First-principles data

r2SCAN predicts that an ordered alloy formed by replacing 1 out of every 16 Si atoms with Mg in Si (space group Fd-3m) (neutral Si15Mg supercell, space group F-43m, (111)[11-2] shear, all other stress components relaxed) has a normal strain εn across the shear plane at γ = 1.4% of 0.0 %, a normal strain εn across the shear plane at γ = 3.5% of 0.0 %, a normal strain εn across the shear plane at γ = 7% of -0.1 %, a normal strain εn across the shear plane at γ = 10.5% of -0.1 %, a normal strain εn across the shear plane at γ = 14% of -0.1 % and a normal strain εn across the shear plane at γ = 17.5% of -0.1 %.

r2SCAN gives Ta (space group Im-3m) ((112)[-1-11] shear at a constant hydrostatic pressure of 4 GPa, other stress components relaxed, stress and strain relative to the hydrostatic state) a normal strain εn across the shear plane at γ = 1.4% of 0.1 %, a normal strain εn across the shear plane at γ = 3.5% of 0.3 %, a normal strain εn across the shear plane at γ = 7% of 0.5 %, a normal strain εn across the shear plane at γ = 10.5% of 0.8 % and a normal strain εn across the shear plane at γ = 14% of 0.7 %.

r2SCAN gives an ordered alloy with Sc on 1 of 6 Al sites in AlN (space group P63mc) (wurtzite structure, neutral Al5ScN6 cell of symmetry P31m, in shear on (10-10) along [-12-10], other stresses relaxed) a normal strain εn across the shear plane at γ = 1.4% of 0.0 %, a normal strain εn across the shear plane at γ = 3.5% of 0.1 %, a normal strain εn across the shear plane at γ = 7% of 0.5 %, a normal strain εn across the shear plane at γ = 10.5% of 1.0 %, a normal strain εn across the shear plane at γ = 14% of 1.7 % and a normal strain εn across the shear plane at γ = 17.5% of 2.3 %.

r2SCAN gives NiAl (space group Pm-3m) (under a constant hydrostatic pressure of 8 GPa, in shear on (110) along [001], other stresses relaxed, stress and strain counted from the hydrostatic state) (remark: past the first instability in r2SCAN) a normal strain εn across the shear plane at γ = 21% of 6.1 %, a normal strain εn across the shear plane at γ = 24.5% of 7.7 %, a normal strain εn across the shear plane at γ = 28% of 9.3 % and a normal strain εn across the shear plane at γ = 31.5% of 10.8 %.

r2SCAN predicts that Al (space group Fm-3m) (stretched equally in all directions within (110), thickness unconstrained) has a perpendicular strain ε⊥ at an in-plane biaxial strain of 12% of -5.9 %.

r2SCAN gives SiO2 (space group P3121) (α-quartz structure, in shear on (01-11) along [-12-1-3], other stresses relaxed) (remark: the indices depend on the axes' setting, which may be turned 180° about c from the usual one) a normal strain εn across the shear plane at γ = 42% of -5.3 %, a normal strain εn across the shear plane at γ = 43% of -5.6 %, a normal strain εn across the shear plane at γ = 43.8% of -5.8 %, a normal strain εn across the shear plane at γ = 44.6% of -6.1 % and a normal strain εn across the shear plane at γ = 45.5% of -2.3 %.

r2SCAN predicts that Ir (space group Fm-3m) (pure shear stress on the (001) plane in the [100] direction) has a normal strain εn across the shear plane at γ = 1.4% of 0.0 %, a normal strain εn across the shear plane at γ = 3.5% of 0.2 %, a normal strain εn across the shear plane at γ = 7% of 0.7 % and a normal strain εn across the shear plane at γ = 10.5% of 1.6 %.

r2SCAN predicts that W (space group Im-3m) (pure shear stress on the (123) plane in the [11-1] direction) has a normal strain εn across the shear plane at γ = 21% of 3.8 %, a normal strain εn across the shear plane at γ = 22.5% of 4.1 %, a normal strain εn across the shear plane at γ = 24.5% of 4.4 % and a normal strain εn across the shear plane at γ = 28% of 4.9 %.

r2SCAN predicts that an ordered alloy with C on 1 of 8 In sites in InP (space group F-43m) (neutral In7CP8 cell of symmetry F-43m, in shear on (111) along [11-2], other stresses relaxed) has a normal strain εn across the shear plane at γ = 21% of -0.6 %, a normal strain εn across the shear plane at γ = 22.8% of -0.9 % and a normal strain εn across the shear plane at γ = 24.5% of -2.6 %.

r2SCAN gives WSi2 (space group I4/mmm) (C11b structure, equibiaxial tension in the (110) plane, out-of-plane stress relaxed) a perpendicular strain ε⊥ at an in-plane biaxial strain of 0.8% of -0.3 %, a perpendicular strain ε⊥ at an in-plane biaxial strain of 2% of -0.6 %, a perpendicular strain ε⊥ at an in-plane biaxial strain of 4% of -1.3 %, a perpendicular strain ε⊥ at an in-plane biaxial strain of 6% of -1.9 % and a perpendicular strain ε⊥ at an in-plane biaxial strain of 8% of -2.5 %.

r2SCAN predicts that CoSi2 (space group Fm-3m) (C1 fluorite lattice, fully relaxed shear along [110] on the (001) plane) (remark: the structure may change to another form before the highest stress; past the first instability in r2SCAN) has a normal strain εn across the shear plane at γ = 31.5% of -0.4 %, a normal strain εn across the shear plane at γ = 35% of 0.4 %, a normal strain εn across the shear plane at γ = 38.5% of 1.5 %, a normal strain εn across the shear plane at γ = 40.2% of 1.8 % and a normal strain εn across the shear plane at γ = 42% of 19.2 %.

r2SCAN gives NbLiO3 (space group R3c) (LiNbO3 prototype, fully relaxed shear in the (0001)[1-100] slip system) a normal strain εn across the shear plane at γ = 15% of 1.8 %, a normal strain εn across the shear plane at γ = 15.8% of 2.0 %, a normal strain εn across the shear plane at γ = 16.6% of 2.3 % and a normal strain εn across the shear plane at γ = 17.5% of 2.5 %.